Computed values

| crystal | space group | case | method | Curie temperature from energy mapping [K] | observed |
|---|---|---|---|---|---|
| V3O5F | Pm | - | r2SCAN+U+rVV10 fit to orders, Monte Carlo | 178 | - |
| Cs3Co2Fe2O8 | C2 | transition: Curie | r2SCAN+U fit to orders, Monte Carlo | 1126 | - |
| VO2(M1) | P21/c | - | r2SCAN+U fit to orders, Monte Carlo | 222 | - |
| MnPd2F6 | P-31m | transition: Curie | r2SCAN+U fit to orders, Monte Carlo | 381 | - |
| Cr2VWO8 | C2/m | transition: Curie | PBE+U fit to orders, Monte Carlo | 120 | - |
| MnBr2 | P-1 | transition: Curie | r2SCAN+U+rVV10 fit to orders, Monte Carlo | 42 | - |
| CaFe11O16 | Pm | transition: Curie | r2SCAN+U fit to orders, Monte Carlo | 365 | - |
| CoMn2O4 | I41/a | transition: Curie | r2SCAN+U fit to orders, Monte Carlo | 131 | CoMn2O4 (spinel): Curie temperature = 85 K |
| RbCrCl3 | P4/mbm | - | r2SCAN+U+rVV10 fit to orders, Monte Carlo | 248 | - |
| MnNbO4 | I41md | transition: Curie | r2SCAN fit to orders, Monte Carlo | 87 | - |
| CsCr2F6 | Imma | - | r2SCAN+U fit to orders, Monte Carlo | 44 | - |